LaPdSn2 (Cmcm) (r2SCAN-relaxed structure, a < c < b) was studied in HSE06, where its Sharvin conductance per unit area through the (111) plane equals 0.420 ×10¹⁵ S/m².
Within transition-state theory on HSE06-D3(BJ)//r2SCAN+rVV10, H2 adsorbed on amorphous Al2O3 with 7.2 OH per nm², carrying the product of MoCl5 → MoCl4* + Cl* (with one of the surface's O pulled off it and onto the Mo in the product's settled form, so that the unit has no bond to the surface) (1.11 nm² supercell) (remark: not checked against measurements; one patch of a glass that a learned potential made; the precursor's own reaction is doubtful; the slab has a lower form) is found to have a log10 of the molecular desorption rate constant in s⁻¹ at 150 °C of 12.0, a log10 of the molecular desorption rate constant in s⁻¹ at 250 °C of 12.0, a log10 of the molecular desorption rate constant in s⁻¹ at 350 °C of 12.0 and a log10 of the molecular desorption rate constant in s⁻¹ at 450 °C of 11.9.
Within optB88-vdW//rev-vdW-DF2, the reaction (CH3)3CN* → CH3C(CH2)(CH3)N* + H* on Si-terminated tetragonal MoSi2(112) precovered with 7.3 N per nm² (1.24 nm² cell) (remark: the same calculation in rev-vdW-DF2 missed its lab check on clean surfaces' barriers; the layer has a lower arrangement that the search missed; the surface itself rearranges; may include a further rebuilding of the surface) is found to have a transition-state destabilization relative to the clean surface, both energies referenced to the gas (positive = less stable) of 0.04 eV.
A Zn atom (neighbours O at 1.90, 1.95 and 2.09 Å; nearest metal Zn at 2.82 Å; 1.38 Å from the defect) at an O vacancy holding one H (charge 0; as H on metal; the missing O was bonded to 1 Ga and 3 Zn; nearest metals Zn at 1.4 Å, Ga at 1.8 Å, Ga at 3.2 Å, Zn at 3.4 Å and Ga at 3.6 Å) in amorphous mixed oxide of indium, gallium and zinc in the atomic proportions 1:3:2 was studied in LAK on r2SCAN geometries (remark: a learned potential made the glass; this form is never the stable one in HSE06), where its s-projected atomic spin population (PAW sphere) equals 0.031 electrons, its on-site p spin magnetisation within the PAW radius equals 0.035 electrons and its n_d↑ − n_d↓ in the atom's PAW sphere equals 0.011 electrons.
zinc blende Al0.75Sc0.25N with Hf on 18.8% of the cation sites and compensating vacancies on 6.25% of the cation sites (stress-free, one quasi-random Al24Sc12Hf9N48 cell) was studied in r2SCAN+rVV10, where its ECN of N equals 3.6 and its mean bond length around N equals 1.971 Å.
the reaction CFO* → CF* + O* on Mo(110) was studied in optB88-vdW//rev-vdW-DF2 (remark: not checked against measurements), where its ΔE of reaction with adsorbates at infinite separation equals -1.59 eV.
Within r2SCAN ΔSCF on r2SCAN+rVV10 geometries, a surface Ga atom (bonded to 3 N, and to Cl of the adsorbate; 0.2 Å below the adsorbate-free surface's top heavy atom) beside reacted SiMe3Cl (split into C2H6ClSi (on Ga and N) and CH3 (on Ga)) on clean GaN(10-10) surface (1.01 nm⁻² coverage) (remark: its lab check passed, but had no case like this; other products may be lower) is found to have an E_B(Ga 2p3/2) − E_B(substrate Ga 2p3/2) of 0.46 eV, a Ga 2p3/2 XPS shift due to initial-state effects, measured from the substrate's own peak of 0.38 eV and a final-state contribution to the Ga 2p3/2 core-level shift relative to the substrate peak of 0.08 eV.
the 103° (2 -1 2)/(1 3 -4) asymmetric grain boundary in MnP-type RhSi was studied in r2SCAN + Landauer transport (remark: this method missed its lab check on pure metals' clean boundaries; may not be converged), where its specific resistance equals 5.36 fΩ m², its mean electron reflection probability for incidence from the (2 -1 2) grain equals 57.9 %, its mean electron reflection probability for incidence from the (1 3 -4) grain equals 68.0 % and its areal Landauer conductance equals 0.1175 ×10¹⁵ S/m².